First-principles data

Q: What does r²SCAN+rVV10 give for IrNiSi (F-43m)?
A: The density of states within about 0.2 eV of the Fermi energy is 0.389 states/eV per atom and the Fermi velocity averaged over the Fermi surface is 7.487 10⁵ m/s.

Q: What does GGA-PBEsol give for the (110) facet of HfTiMoNi (No. 216) (film 6.6 angstroms in thickness)?
A: The density of states within about 0.2 eV of the Fermi energy is 0.993 states/eV per atom.

Q: What does GGA-PBEsol give for BaPdBiSb (No. 63)?
A: The density of states within about 0.2 eV of the Fermi energy is 0.353 states/eV per atom.

Q: What does HSE give for a (110) film of TaAu2Cu (about 8 Å thick, with Ag for the outermost Au)?
A: The density of states within about 0.2 eV of the Fermi energy is 0.584 states/eV per atom.

Q: What does BLYP give for Ni$_{3}$Si$_{4}$ (No. 166)?
A: The density of states within about 0.2 eV of the Fermi energy is 0.311 states/eV per atom.

Task: estimate the HSE03 result for Ba$_{3}$Mg$_{2}$ (No. 123).
Answer: density of states within about 0.2 eV of the Fermi energy 0.913 states/eV per atom

Task: estimate the GGA-PBEsol result for the (001) facet of NiAu$_{6}$Cu$_{5}$ (No. 71) (film 17.9 angstroms in thickness).
Answer: density of states within about 0.2 eV of the Fermi energy 0.354 states/eV per atom

Task: estimate the rVV10 result for the (111) surface of RhNi3 (Pm-3m) (6.2 Å film).
Answer: density of states within about 0.2 eV of the Fermi energy 1.690 states/eV per atom, spin polarization P close to the Fermi level -62.32 %, maximum local spin moment 0.972 Bohr magnetons, magnetocrystalline anisotropy per atom (positive favours an easy axis over an easy plane) 0.063 meV atom⁻¹, MCA energy per film area (positive: easy axis, negative: easy plane) 0.526 mJ/m² and orbital moment of the most magnetic element 0.077 Bohr magnetons